First-principles data

Formula	Space group	Case	Method	Result
AuBiIn	F-43m, #216	-	DFT-HSE06	calculated energy band gap 0.00 eV
Ca2SSe2Sr	Immm, #71	-3.6% (001) biaxial strain	DFT-r2SCAN	softest optical mode frequency at q = 0 (negative if unstable) 111.9 cm⁻¹; mean electronic dielectric constant ε∞ 4.933; direction-averaged n(0) 2.221
CuNiZn2	P4/mmm, #123	-	DFT-PBEsol	electronic DOS in a window of about ±0.2 eV centered on the Fermi energy 0.431 states/eV per atom; mean Fermi speed 6.455 10⁵ m/s; direction-averaged ωp 7.284 eV; bare in-plane plasma frequency ωp,ab 6.960 eV; bare c-axis plasma frequency ωp,c 7.893 eV; orientationally averaged ρλ figure of merit 7.133 10⁻¹⁶ Ω m²
K2Na2STe	P4mm, #99	-	DFT-HSE06	calculated energy band gap 2.81 eV